Calculated properties

1. Si(100)-2×1 with the dangling bond of every dimer atom saturated by one Cl, etch step (*Si)2(*SiCl)SiCl + HCl(g) → (*Si)2SiCl2 + *SiHCl (HCl breaking the Si-Si dimer bond; biaxially strained by +2%), A$_{cell}$ = 1.23 nm²: transition-state theory on r2SCAN+rVV10 (remark: this method missed its lab check on barriers; a lower path may exist) log₁₀[r(1 Torr, 25 °C)/s⁻¹] for reaction from the gas phase (r per free site) -21.1, log₁₀[r(1 Torr, 250 °C)/s⁻¹] for reaction from the gas phase (r per free site) -10.9, log₁₀[r(1 Torr, 600 °C)/s⁻¹] for reaction from the gas phase (r per free site) -5.3, log10 of the forward rate constant (s⁻¹) at 25 °C, starting from the adsorbed reactant -15.1, log10 of the forward rate constant (s⁻¹) at 250 °C, starting from the adsorbed reactant -4.2
2. a-SiO$_2$ surface with OH coverage of 4.1 nm⁻², etch step (*O)SiF3 + NH3(g) → *OH + SiF3(NH2)(g) (NH3 breaking the last Si-O back bond; once the site has reacted with 2 HF), reaction site: Si, initial bonds to F: 1.56, 1.57 and 1.57 Å, to O: 1.60 Å, bond broken: 1.60 Å, cell area: 1.45 nm²: transition-state theory on RPBE//r2SCAN+rVV10 (remark: r2SCAN+rVV10 missed its lab check on barriers; a higher saddle may lie on the way; one patch of a glass that a learned potential made; one site of one small amorphous model; the surface is metastable, as it has a lower form) log₁₀[r(1 Torr, 250 °C)/s⁻¹] for reaction from the gas phase (r per free site) -9.7, log₁₀[r(1 Torr, 600 °C)/s⁻¹] for reaction from the gas phase (r per free site) -5.1, log10 of the forward rate constant (s⁻¹) at 25 °C, starting from the adsorbed reactant -11.8, log10 of the forward rate constant (s⁻¹) at 250 °C, starting from the adsorbed reactant -1.1, log10 of the forward rate constant (s⁻¹) at 600 °C, starting from the adsorbed reactant 4.6